DFT results

La₅GeBi₄ [I4/m, No. 87] | r2SCAN+rVV10 (remark: metallic, and in good metals electrons carry most of the heat) | Pugh's ratio B/G 2.21 | longitudinal acoustic velocity 3.37 km/s | transverse speed of sound 1.79 km/s | mean acoustic wave velocity 2.00 km/s | Debye temp. 182 K | lower limit of lattice thermal conductivity 0.36 W/(m·K)
Bi₃Ca₉N₂ [P-3m1, No. 164] | r2SCAN+rVV10 | mean imaginary part of the interband dielectric function from 800 to 2500 nm 5.8
langasite-type NbAl₃Ca₃Si₂O₁₄ | r2SCAN | number of electrons in occupied 3p states per Al atom 0.7 | aluminum 3p band centre (filled states only, valence band top at zero) -3.50 eV | number of electrons in occupied 4d states per Nb atom 2.5 | niobium 4d band centre (filled states only, valence band top at zero) -3.55 eV | number of electrons in occupied 3p states per Si atom 0.9 | silicon 3p band centre (filled states only, valence band top at zero) -3.86 eV
BeLi₂Br₄ [I-42m, No. 121] | r2SCAN+rVV10 | number of electrons in occupied 4p states per Br atom 5.5 | bromine 4p band centre (filled states only, valence band top at zero) -1.25 eV